Calculated properties

compound	space group	system	theory	remark	result
Mg4Se3Te	Pmn21, no. 31	gap: HSE06, wavelength: 193, period: 100, width: 30, height: 150	an index that was given by hand	with an index that was given by hand	extinction ratio of the wire-grid polariser at a wavelength of 193 nm 34.7 dB; WGP transmission T (λ = 193 nm) 26 %; index of refraction of the film at 193 nm 2.25; optical constant k of the film at 193 nm 1.44
Na4Ni5O10	P-1, no. 2	-	r2SCAN+U	-	enthalpy of formation -1.28 eV atom⁻¹
Bi2GaIn	P-4m2, no. 115	-	r2SCAN+rVV10	-	width of the hyperbolic energy window 0.00 eV; C* (CIE L*C*h) 7; L* 87; red–green coordinate a* -3; b* 6; minimum plasma frequency over polarization directions 2.80 eV
Sc3Se2S2	C2/m	(001) surface	DFT-r2SCAN	-	work function 4.28 eV
BaSc2Bi2O	P4/mmm	-	r2SCAN+rVV10	-	bulk modulus 59 GPa
GeO8Zr3	I-42m, no. 121	-	DFT-HSE06	-	theoretical minimum direct energy gap 5.92 eV
FeNi2O6Sb	R3, no. 146	-	DFT-r2SCAN	-	bulk modulus 200 GPa
AlGa4Sb5	Imm2, no. 44	-	r2SCAN+rVV10	-	V/N 28.6 Å^3/atom
N4ScTi3	Pm-3m, no. 221	-	phonons alone in PBEsol, at 300 K	-	electron λ_mfp(300 K) 4.9 nm
CaDy4O8Ra	Pmc21, no. 26	-	PBE0	-	ε_s 21.9
SrAlGeF	P4/nmm	-	DFT-HSE06	-	phonon mean free path at 50% cumulative lattice thermal conductivity at 300 K (BTE, HSE06) 13.0 nm; four-phonon scattering fraction for heat-carrying phonons at 300 K (BTE, HSE06) 8.4 %
Sc3ZrO	R3m	(01-15) surface	DFT-r2SCAN	-	γ_surf 1.37 J/m^2
LuN3Zn3	P63/mmc, no. 194	-	DFT-HSE06	-	theoretical minimum direct energy gap 1.66 eV; theoretical energy gap including spin-orbit interaction 1.65 eV; ρ 8.11 g/cc; ΔE vs. competing phases 13 meV/atom
AlN2Zr3	P63/mmc, no. 194	-	DFT-r2SCAN	-	ρ 6.11 g/cc; ΔE vs. competing phases 46 meV/atom; E_coh 6.48 eV atom⁻¹; density of states at the Fermi level 0.39 per eV per atom
K3AsSe3	P213	-	r2SCAN+rVV10	-	κ_lat along the a axis at 300 K from the phonon Boltzmann equation in r2SCAN 0.35 W/m-K; phonon thermal conductivity along b at 300 K from r²SCAN Boltzmann transport calculations 0.35 W/m-K; κ_ph ∥ c (300 K, BTE, r2SCAN) 0.35 W/m-K; thermal-conductivity-weighted median phonon mean free path at 300 K from r2SCAN BTE calculations 10.7 nm; average LTC at 300 K excluding isotope scattering, from r2SCAN Boltzmann transport calculations 0.35 W/m-K; Γ_4ph/Γ_total of heat-carrying phonons at 300 K (r2SCAN, BTE) 11.6 %
K2S5Si2	C2/c, no. 15	-	GW (G₀W₀@r2SCAN)	-	theoretical band-gap energy 5.43 eV
GeS4Zn2	I-42m, no. 121	-	HSE06 with spin-orbit coupling where it matters, at 300 K	-	hole density-of-states effective mass (HSE06) 1.73 m₀; electron density-of-states effective mass (HSE06) 0.32 m₀
L21 Fe2SiTi	-	-	Boltzmann equation in r2SCAN	-	r2SCAN BTE coherent share of κ_lat at 300 K 0.00 %; max-to-min anisotropy ratio of the phonon thermal conductivity at 300 K from r²SCAN BTE calculations 1.00; lowest directional κ_L at 300 K (r2SCAN, phonon BTE) 78.45 W/m-K; average phonon linewidth-to-frequency ratio at 300 K from the Boltzmann transport equation with r2SCAN 0.10 %; directionally averaged lattice contribution to the thermal conductivity at 300 K (DFT, r2SCAN) 78.45 W/m-K
Sc2SbTe	P4/mmm	-	r2SCAN+rVV10	-	ρ 5.61 g/cc; ΔE vs. competing phases 40 meV/atom; E_coh 4.68 eV atom⁻¹; density of states at the Fermi level 0.47 per eV per atom
(100) MgCu2-type Ni2Sc surface	-	treated as non-magnetic	DFT-r2SCAN	-	γ_surf 2.04 J/m^2
PSb3Sn2Zn2	C2, no. 5	-	DFT-r2SCAN	-	ρ 5.46 g/cc; ΔE vs. competing phases 22 meV/atom; E_coh 2.67 eV atom⁻¹
CuIrLa	Pnma, no. 62	-	DFT-r2SCAN	-	enthalpy of formation -0.44 eV atom⁻¹
Cd2SSe2Zn	Cmc21, no. 36	-	DFT-HSE06	-	theoretical band-gap energy 1.96 eV
SeSi2	Cmcm, no. 63	-	HSE06+D3	-	enthalpy of formation -0.20 eV atom⁻¹
Ag4Se2Te	P1, no. 1	-	DFT-r2SCAN	-	r2SCAN high-frequency relative permittivity 14.33
Li4O16Ti5V3	P2/m, no. 10	-	r2SCAN+U	-	shear modulus μ 72 GPa; elastic modulus 183 GPa
(130) AlTaZn surface	Cmcm, no. 63	-	DFT-r2SCAN	-	γ_surf 2.16 J/m^2
S6SnTa3	P63/mcm, no. 193	-	r2SCAN, from the Fermi surface	-	average Drude plasma frequency 2.36 eV
F4LaTl	Pnma, no. 62	-	DFT-HSE06	-	theoretical minimum direct energy gap 4.91 eV; ρ 6.69 g/cc; ΔE vs. competing phases -4 meV/atom
HfTiW4	F-43m	(211) surface	DFT-r2SCAN	-	γ_surf 3.30 J/m^2
Bi2Sc3Te	I4/mmm, no. 139	-	DFT-r2SCAN	-	net spin moment 0.00 μ_B/atom
CoCr2O4 spinel	-	temperature: 300	Boltzmann equation in PBEsol	without scattering by spins	average lattice thermal conductivity at 300 K from the Boltzmann transport equation (PBEsol) 31.14 W/m-K; lattice thermal conductivity along the least conductive direction at 300 K (BTE, PBEsol) 31.14 W/m-K; lattice thermal conductivity anisotropy κ_max/κ_min at 300 K (PBEsol, BTE) 1.00